{"compound": "HgTiO₃", "space_group": "#161", "method": "r2SCAN", "remark": "without LO-TO splitting", "top zone-centre optical mode [cm⁻¹]": 769}
{"compound": "TiNbVO6", "space_group": "P21", "method": "r2SCAN", "remark": "without LO-TO splitting", "top zone-centre optical mode [cm⁻¹]": 804}
{"compound": "KHI₂", "space_group": "#11", "method": "r²SCANh", "remark": "without LO-TO splitting", "top zone-centre optical mode [cm⁻¹]": 1388}
{"compound": "Sc₂Si₄O₁₁", "space_group": "#20", "method": "r2SCAN", "remark": "without LO-TO splitting", "top zone-centre optical mode [cm⁻¹]": 1199}
{"compound": "SrCu2O3", "space_group": "Cmmm", "method": "r²SCAN+U", "remark": "without LO-TO splitting", "top zone-centre optical mode [cm⁻¹]": 600}
{"compound": "LiAl₄O₅(OH)₃", "space_group": "#8", "method": "r2SCAN", "remark": "without LO-TO splitting", "top zone-centre optical mode [cm⁻¹]": 2773}
{"compound": "Li₂MgSn₂Te₄", "space_group": "#166", "method": "r²SCAN+rVV10", "remark": "without LO-TO splitting", "top zone-centre optical mode [cm⁻¹]": 313}
{"compound": "Zn₃ZrTi₂N₆", "space_group": "#9", "method": "r²SCANh", "remark": "without LO-TO splitting", "top zone-centre optical mode [cm⁻¹]": 780}
{"compound": "Na₂BiSbSe₄", "space_group": "#5", "method": "r2SCAN", "remark": "without LO-TO splitting", "top zone-centre optical mode [cm⁻¹]": 192}
{"compound": "Zn4ZrTi3N8", "space_group": "P3m1", "method": "r²SCANh", "remark": "without LO-TO splitting", "top zone-centre optical mode [cm⁻¹]": 722}
{"compound": "CsSb2I7", "space_group": "Fmm2", "method": "r²SCAN+rVV10", "remark": "without LO-TO splitting", "top zone-centre optical mode [cm⁻¹]": 189}
{"compound": "NaAu", "space_group": "#225", "method": "HSE06", "remark": "without LO-TO splitting", "top zone-centre optical mode [cm⁻¹]": 136}
{"compound": "HfO(SeO₃)", "space_group": "#15", "method": "r²SCAN+D4", "remark": "without LO-TO splitting", "top zone-centre optical mode [cm⁻¹]": 930}
{"compound": "LuTaO₄", "space_group": "#109", "method": "HSE06", "remark": "without LO-TO splitting", "top zone-centre optical mode [cm⁻¹]": 848}
{"compound": "LiCaBr₃Cl₂", "space_group": "#46", "method": "HSEsol", "remark": "without LO-TO splitting", "top zone-centre optical mode [cm⁻¹]": 384}
{"compound": "FeAl2V3O12", "space_group": "C2/m", "method": "r²SCAN+U", "remark": "without LO-TO splitting", "top zone-centre optical mode [cm⁻¹]": 970}